Computed values

With r2SCAN-D4//ωB97X-D3(BJ), we obtain for the gas-phase dissociative ionization e⁻ + BH(OiPr) → B(OiPr) + H⁺ + 2 e⁻ (remark: not checked against measurements) a thermochemical reaction threshold ΔE(0 K) of 16.23 eV.
Calculations on the gas-phase ion-pair formation e⁻ + SiF(OH) → SiF⁺ + OH⁻ + e⁻ with ωB97M-V//ωB97X-D3(BJ) (remark: not checked against measurements) yield a thermochemical reaction threshold ΔE(0 K) of 11.02 eV.
With PBE0-D3(BJ)//ωB97X-D3(BJ), we obtain for the gas-phase dissociative electron attachment e⁻ + HCOOMe → OCH3⁻ + HCO (parent molecule: methyl formate) (remark: not checked against measurements) a thermochemical reaction threshold ΔE(0 K) of 2.77 eV.
With ωB97M-V//ωB97X-D3(BJ), we obtain for electron-impact cracking of IrH(CO)$_{3}$ gas to Ir(CO)$_{3}$⁺ + H + 2e⁻ (remark: not checked against measurements) a thermochemical reaction threshold ΔE(0 K) of 10.95 eV.
Calculations on the dissociative attachment of a free electron to GeF$_{2}$(NH$_{2}$) (gas phase, products GeF(NH$_{2}$)⁻ and F) with r2SCAN-D4//ωB97X-D3(BJ) (remark: not checked against measurements) yield a thermochemical reaction threshold ΔE(0 K) of 3.10 eV.
With ωB97M-V//ωB97X-D3(BJ), we obtain for the gas-phase dissociative ionization e⁻ + Mo(O)Me → MoMe + O⁺ + 2 e⁻ (remark: not checked against measurements) a thermochemical reaction threshold ΔE(0 K) of 19.77 eV.
Calculations on the gas-phase dissociative ionization e⁻ + HfCl3(NHtBu) → HfCl2(NHtBu)⁺ (rearranged) + Cl + 2 e⁻ with PBE0-D3(BJ)//ωB97X-D3(BJ) (remark: not checked against measurements) yield a thermochemical reaction threshold ΔE(0 K) of 11.63 eV.
With ωB97M-V//ωB97X-D3(BJ), we obtain for the gas-phase dissociative electron attachment e⁻ + SiH(CF3) → Si(CF3) + H⁻ (remark: not checked against measurements) a thermochemical reaction threshold ΔE(0 K) of 2.54 eV.
With ωB97M-V//ωB97X-D3(BJ), we obtain for the gas-phase dissociative ionization e⁻ + HfCpMe3 → HfCpMe2 + CH3⁺ + 2 e⁻ (remark: not checked against measurements) a thermochemical reaction threshold ΔE(0 K) of 13.16 eV.
With PBE0-D3(BJ)//ωB97X-D3(BJ), we obtain for the gas-phase ion-pair formation e⁻ + SiH3(hmds) → SiH2(hmds)⁺ + H⁻ + e⁻ (hmds: bis(trimethylsilyl)amido) (remark: not checked against measurements) a thermochemical reaction threshold ΔE(0 K) of 9.14 eV.
Calculations on the polar dissociation of an isolated GeBrI$_{3}$ molecule to GeI$_{3}$⁺ and Br⁻ by electron impact with ωB97M-V//ωB97X-D3(BJ) (remark: not checked against measurements) yield a thermochemical reaction threshold ΔE(0 K) of 7.27 eV.
With r2SCAN-D4//ωB97X-D3(BJ), we obtain for the gas-phase dissociative electron attachment e⁻ + RuMe(CO) → Ru(CO) + CH3⁻ (remark: not checked against measurements) a thermochemical reaction threshold ΔE(0 K) of 2.39 eV.
With r2SCAN-D4//ωB97X-D3(BJ), we obtain for F⁻ production by DEA to gas-phase C$_{2}$F$_{5}$COF with CF$_{3}$CFCFO as the neutral fragment (parent molecule: pentafluoropropionyl fluoride) (remark: not checked against measurements) a thermochemical reaction threshold ΔE(0 K) of 1.10 eV.
Calculations on the gas-phase dissociative ionization e⁻ + SbOCl2 → SbCl2⁺ + O + 2 e⁻ with B2GP-PLYP-D3(BJ)//ωB97X-D3(BJ) (remark: not checked against measurements) yield a thermochemical reaction threshold ΔE(0 K) of 11.13 eV.
With PBE0-D3(BJ)//ωB97X-D3(BJ), we obtain for the gas-phase dissociative ionization e⁻ + FeCpEt(CO) → FeCp(CO) + C2H5⁺ + 2 e⁻ (remark: not checked against measurements; a ground state's spin is unsure) a thermochemical reaction threshold ΔE(0 K) of 9.61 eV.
With PBE0-D3(BJ)//ωB97X-D3(BJ), we obtain for the electron-induced dipolar dissociation of gaseous WCl$_{5}$(OH) into WCl$_{5}$⁺ and OH⁻ (remark: not checked against measurements) a thermochemical reaction threshold ΔE(0 K) of 9.80 eV.
With PBE0-D3(BJ)//ωB97X-D3(BJ), we obtain for dissociative electron attachment to gas-phase MoO(NH$_{2}$) forming NH$_{2}$⁻ and MoO (remark: not checked against measurements) a thermochemical reaction threshold ΔE(0 K) of 3.37 eV.
With ωB97M-V//ωB97X-D3(BJ), we obtain for the gas-phase reaction e + AlCl₂(NC₄H₈) → AlCl₂ + NC₄H₈⁺ + 2e with rearrangement of the cation (ligand: pyrrolidino) (remark: not checked against measurements) a thermochemical reaction threshold ΔE(0 K) of 9.20 eV.
Calculations on the gas-phase dissociative electron attachment e⁻ + MoMeF → MoF⁻ + CH3 with r2SCAN-D4//ωB97X-D3(BJ) (remark: not checked against measurements; a ground state's spin is unsure) yield a thermochemical reaction threshold ΔE(0 K) of 1.70 eV.
With ωB97M-V//ωB97X-D3(BJ), we obtain for the gas-phase dissociative electron attachment e⁻ + Te(vinyl)Cl → TeCl + C2H3⁻ (remark: not checked against measurements) a thermochemical reaction threshold ΔE(0 K) of 1.87 eV.
Calculations on the gas-phase dissociative ionization e⁻ + CoI(CO)2 → Co(CO)2⁺ + I + 2 e⁻ with r2SCAN-D4//ωB97X-D3(BJ) (remark: not checked against measurements) yield a thermochemical reaction threshold ΔE(0 K) of 10.08 eV.
Calculations on the gas-phase dissociative electron attachment e⁻ + GaHMeCl → GaHCl + CH3⁻ with r2SCAN-D4//ωB97X-D3(BJ) (remark: not checked against measurements) yield a thermochemical reaction threshold ΔE(0 K) of 3.07 eV.
Calculations on the dissociative attachment of a free electron to SnCl$_{2}$Br$_{2}$ (gas phase, products SnCl$_{2}$Br⁻ and Br) with r2SCAN-D4//ωB97X-D3(BJ) (remark: not checked against measurements) yield a thermochemical reaction threshold ΔE(0 K) of -1.01 eV.
With ωB97M-V//ωB97X-D3(BJ), we obtain for dissociative electron attachment to gas-phase WO(NH$_{2}$) forming NH$_{2}$⁻ and WO (remark: not checked against measurements; a ground state's spin is unsure) a thermochemical reaction threshold ΔE(0 K) of 3.17 eV.